First-principles data

formula & symmetry & case & theory & remark & classical capture barrier from the configuration-coordinate curves (hole capture at charge +3) [eV] & Marcus capture barrier (hole capture at charge +3) [eV] \\
\hline
monoclinic HfO$_2$ & P2$_1$/c & Te dopant on an O site (Te$_\text{O}$), O sublattice position coordinated by 4 Hf atoms, mean separation 2.20 Å, total spin magnetization 0 μB (charge state +4), 1 μB (charge state +3) & HISS & it has rearranged away from the named sites; one charge is never the lowest (negative U); an unsure charge correction; the host also self-traps holes; such barriers missed their lab check, and real ones can be far lower & 0.57 & 0.54 \\